Simulation summary

ωB97M-V//r²SCAN+rVV10 gives the reaction Si-H* + HfCl4 → Si-Cl* + HfHCl3 on Si(110), with one H on each top Si atom (1.25 nm² cell) (remark: r2SCAN+rVV10 missed its lab check on barriers) a barrier height measured from the adsorbed state of 1.50 eV and an energy of the transition state with respect to the separated reactants of 1.04 eV. optB88-vdW//r²SCAN+rVV10 predicts that the reaction C5H7O2* + H2O → Hacac + OH* at a full inhibitor layer of acetylacetone (enol) (bound by Hacac → C5H7O2* + ½ H2; 2.4 per nm²) on bare Pt(111) surface (1.67 nm² of surface per supercell) (remark: r2SCAN+rVV10 missed its lab check on layers' densities and losses; a higher saddle may lie on the way) has a barrier height measured from the adsorbed state of 1.42 eV and an energy of the transition state with respect to the separated reactants of 1.03 eV. r²SCAN+rVV10 predicts that the reaction CH3O3S* → CH3* + O3S* at a full inhibitor layer of methanesulfonic acid (bound by MeSO3H → CH3SO3* + ½ H2; 5.9 per nm²) on bare Mo(110) surface (1.54 nm² of surface per supercell) (remark: this method missed its lab check on layers' densities and losses; from a constrained structure, not a true saddle; its electronic state is in doubt; other bonds change too; the path was followed in a higher electronic state; the saddle may be that of another motion) has an activation energy of 1.50 eV. optB88-vdW//r²SCAN+rVV10 predicts that the reaction N-H* + Hf(MeCp)2Me(OMe) → N-Hf(MeCp)2Me* + MeOH (Hf(MeCp)2Me(OMe) = methoxo(methyl)bis(methylcyclopentadienyl)hafnium) on NH2-functionalized α-cristobalite SiO2(101) (4.9 groups nm⁻²) (1.63 nm² of surface per supercell) (remark: r2SCAN+rVV10 missed its lab check on barriers; the slab has a lower form; the surface is metastable, as it has a lower form) has a barrier height measured from the adsorbed state of 1.26 eV and an energy of the transition state with respect to the separated reactants of 0.10 eV. rev-vdW-DF2//r²SCAN+rVV10 gives the reaction O-H* + Ru(EtCp)2 → O-Ru(EtCp)* + EtCpH (Ru(EtCp)2 = bis(ethylcyclopentadienyl)ruthenium) on aminated monoclinic HfO2(001), with 3.8 bridging NH2 and 3.8 bridging OH per nm² (1.06 nm² cell) (remark: r2SCAN+rVV10 missed its lab check on barriers; a higher saddle may lie on the way; crowded by its periodic images; the slab has a lower form) a barrier height measured from the adsorbed state of 2.34 eV and an energy of the transition state with respect to the separated reactants of 1.52 eV. rev-vdW-DF2//r²SCAN+rVV10 gives the reaction Ru(acac)3 → Ru(acac)2* + acac* (Ru(acac)3 = tris(acetylacetonato)ruthenium) on amorphous Al2O3 with 7.2 OH per nm² (2.22 nm² cell) (remark: r2SCAN+rVV10 missed its lab check on barriers; a lower, reacted state exists; one patch of a glass that a learned potential made; the slab has a lower form) a barrier height measured from the adsorbed state of 2.10 eV. rev-vdW-DF2//r²SCAN+rVV10 predicts that the reaction O-H* + CoCp2 → O-Co(C5H5)* + CpH (CoCp2 = bis(cyclopentadienyl)cobalt) on disordered RuO2 layer on Ru(0001), with 3.8 OH per nm² (a model of ruthenium's native oxide) (1.57 nm² cell) (remark: r2SCAN+rVV10 missed its lab check on barriers; crowded by its periodic images; its electronic state is in doubt; one patch of a glass that a learned potential made; the adsorbed molecule is an ion) has a barrier height measured from the adsorbed state of 2.12 eV. optB88-vdW//r²SCAN+rVV10 gives the reaction N-H* + Ni(dmap)2 → N-Ni(dmap)* + Hdmap (Ni(dmap)2 = bis(1-dimethylamino-2-propoxo)nickel) on a-Si3N4 slab terminated by NH2 (4.3 nm⁻²) and NH (4.3 nm⁻²) (2.33 nm² of surface per supercell) (remark: r2SCAN+rVV10 missed its lab check on barriers; a lower, reacted state exists; a structure isn't fully relaxed; its edge-sharing tetrahedra may be unusually reactive; its electronic state is in doubt; one patch of a glass that a learned potential made; the slab has a lower form) a barrier height measured from the adsorbed state of 1.18 eV. r²SCAN+rVV10 predicts that the reaction CCTBA → Co2(CO)5(C6H10)* + CO* (CCTBA = dicobalt hexacarbonyl tert-butylacetylene) on bare Co(0001) surface (1.47 nm² of surface per supercell) (remark: this method missed its lab check on barriers; from a constrained structure, not a true saddle) has a barrier height measured from the adsorbed state of 0.35 eV and an energy of the transition state with respect to the separated reactants of -4.24 eV. r²SCAN+rVV10 gives the reaction Ir(MeCp)(chd) → Ir(MeCp)* + chd* (Ir(MeCp)(chd) = (1,3-cyclohexadiene)(methylcyclopentadienyl)iridium) on bare Ru(0001) surface (1.01 nm² of surface per supercell) (remark: this method missed its lab check on barriers; crowded by its periodic images; the adsorbed molecule has a nearly broken bond; the saddle covers only part of the step) a barrier height measured from the adsorbed state of 1.55 eV. RPBE//r²SCAN+rVV10 gives the reaction C4H11O3Si* → C4H9* + H2O3Si* at a full inhibitor layer of butyltrihydroxysilane (bound by Si(nBu)(OH)3 → SiC4H11O3* + ½ H2; 5.4 per nm²) on bare Cu(111) surface (1.48 nm² of surface per supercell) (remark: r2SCAN+rVV10 missed its lab check on layers' densities and losses; the reference surface relaxed to a lower form) an activation energy of 2.75 eV. rev-vdW-DF2//r²SCAN+rVV10 predicts that the reaction CoCp2 → C10H9Co* + H* (by C-H scission, with the H going to the surface's N; CoCp2 = bis(cyclopentadienyl)cobalt) on bare TiN(100) (1.16 nm² cell) (remark: r2SCAN+rVV10 missed its lab check on barriers) has a barrier height measured from the adsorbed state of 1.15 eV and an energy of the transition state with respect to the separated reactants of 0.36 eV. r²SCAN+rVV10 gives the reaction Ru(EtCp)2 → C14H17Ru* + H* (by C-H scission, on the surface's metal atoms; Ru(EtCp)2 = bis(ethylcyclopentadienyl)ruthenium) on distorted cubic TaN(100), bare (1.54 nm² of surface per supercell) (remark: this method missed its lab check on barriers; a higher saddle may lie on the way; a structure isn't fully relaxed; the ideal slab's distortion is peculiar to this cell) a barrier height measured from the adsorbed state of 1.02 eV and an energy of the transition state with respect to the separated reactants of -0.17 eV. HSE06-D3(BJ)//r²SCAN+rVV10 gives the reaction Si-H* + Hf(NEtMe)4 → Si-Hf(NEtMe)3* + HNEtMe (Hf(NEtMe)4 = tetrakis(ethylmethylamido)hafnium) on H-terminated Si0.5Ge0.5(100)-(2×1) (one H per dimer atom) (1.22 nm² of surface per supercell) (remark: r2SCAN+rVV10 missed its lab check on barriers; crowded by its periodic images; one random arrangement of the alloy) a barrier height measured from the adsorbed state of 0.58 eV. optB88-vdW//r²SCAN+rVV10 gives the reaction C2H6Si* → CH3* + CH3Si* at a full inhibitor layer of dichlorodimethylsilane (bound by SiMe2Cl2 → SiC2H6* + 2 Cl*; 2.0 per nm²) on bare W(110) surface (1.48 nm² of surface per supercell) (remark: r2SCAN+rVV10 missed its lab check on layers' densities and losses; other bonds change too) an activation energy of 0.36 eV. rev-vdW-DF2//r²SCAN+rVV10 gives the reaction O-H* + Hf(NEtMe)4 → O-Hf(NEtMe)3* + HNEtMe (Hf(NEtMe)4 = tetrakis(ethylmethylamido)hafnium) on hydroxylated wurtzite ZnO(0001), with 5.6 bridging OH per nm² (1.08 nm² cell) (remark: r2SCAN+rVV10 missed its lab check on barriers; crowded by its periodic images; includes a rearrangement of the surface; other bonds change too; the polar slab has an unscreened field) a barrier height measured from the adsorbed state of 0.54 eV. optB88-vdW//r²SCAN+rVV10 predicts that the reaction Ru(PhEt)* + H2 → RuH(PhEt·H)* on amorphous MoO3 with 4.1 OH per nm² (a model of molybdenum's native oxide), carrying the product of Ru(PhEt)(Et-chd) → Ru(PhEt)* + Et-chd (1.46 nm² of surface per supercell) (remark: not checked against measurements; a lower path may exist; a structure isn't fully relaxed; an approximate top, which may be no true saddle; includes a rearrangement of the surface; its electronic state is in doubt; one patch of a glass that a learned potential made; the precursor's own reaction is doubtful) has a barrier height measured from the adsorbed state of 1.16 eV. optB88-vdW//r²SCAN+rVV10 predicts that the reaction Ru(PhEt)(Et-chd·H)* + H2 → Ru(Et-chd·H)(H2)* + PhEt (with the co-reactant's H-H bond parted) on amorphous TiO2 with 4.1 OH per nm², carrying the product of O-H* + Ru(PhEt)(Et-chd) → O-Ru(PhEt)(Et-chd·H)* (1.46 nm² cell) (remark: not checked against measurements; a lower path may exist; an approximate top, which may be no true saddle; one patch of a glass that a learned potential made; the precursor's own reaction is doubtful) has a barrier height measured from the adsorbed state of 1.18 eV and an energy of the transition state with respect to the separated reactants of 1.04 eV. r²SCAN+rVV10 gives the reaction Mo(PhEt)2 → C16H19Mo* + H* (by C-H scission; Mo(PhEt)2 = bis(ethylbenzene)molybdenum) on wurtzite-structure (B4) CoO(0001) with 5.7 bridging OH per nm², standing in for the native oxide of cobalt (1.40 nm² of surface per supercell) (remark: this method missed its lab check on barriers; a lower path may exist; a spin crossing wasn't calculated; a structure isn't fully relaxed) a barrier height measured from the adsorbed state of 1.88 eV and an energy of the transition state with respect to the separated reactants of 0.76 eV.